DFT results

Compound; Symmetry; Case; Theory; Remark; Surface formation energy [J/m²]
AgAlTe2 (silver aluminum telluride); P3m1; (11-20) facet, t_film = 6.6 Å; DFT-PBE; doubtful: it includes the strain energy of another functional's geometry; 0.08
intermetallic Ni3Sn4(001) surface; C2/m; t_film = 9.9 Å; DFT-PBE; doubtful: it includes the strain energy of another functional's geometry; 1.01
AuCuAl2; P21/m; (100) surface, 6.2 Å film; RPBE; doubtful: it includes the strain energy of another functional's geometry; 1.15
Zr2Ti2NbN5 (zirconium titanium niobium nitride); Immm; (010) facet, t_film = 4.4 Å; DFT-PBE; doubtful: it includes the strain energy of another functional's geometry; 1.20
scheelite-type PbWO4(001) surface; I4_1/a; t_film = 14.9 Å; DFT-r2SCAN; -; 0.36
GaAlSb2 (gallium aluminum antimonide); P3m1; (11-20) facet, t_film = 4.4 Å; DFT-PBEsol; doubtful: it includes the strain energy of another functional's geometry; 0.48
NiAs-type CrSb(11-20) surface; -; t_film = 5.9 Å; DFT (LDA); doubtful: it includes the strain energy of another functional's geometry; 1.45
Cr2VAs2I2(001) surface; C2/m; t_film = 12.2 Å; DFT-PBEsol; -; 0.10
PtNiSi2 (platinum nickel silicide); Pmn2_1; (100) facet, t_film = 5.3 Å; SevenNet-l3i5 (machine-learned potential); -; 1.51
ZrGeSb; P4/nmm; (101) surface, 3.5 Å film; MACE-MPA-0 (machine-learned potential); -; 1.03
Co2C (cobalt carbide); Pnnm; (001) facet, t_film = 7.1 Å; MACE-MPA-0 (machine-learned potential); -; 2.40
Co2ZrSi2; I4/mmm; (100) surface, 5.6 Å film; WC; doubtful: it includes the strain energy of another functional's geometry; 2.97
TiRuO4 (titanium ruthenium oxide); Cmmm; (010) facet, t_film = 6.7 Å; DFT-r2SCAN; doubtful: it includes the strain energy of another functional's geometry; 0.62
NaCl-type BaTe(110) surface; -; t_film = 7.5 Å; DFT-PBEsol; doubtful: it includes the strain energy of another functional's geometry; 0.60
fluorite CdF2; Fm-3m; (111) surface, 15.9 Å film; PBEsol+D3(BJ); doubtful: it includes the strain energy of another functional's geometry; 0.65
HfO2 (hafnium oxide); Pca2_1; (100) facet, t_film = 10.4 Å; PET-OMAD-S (machine-learned potential); -; 1.48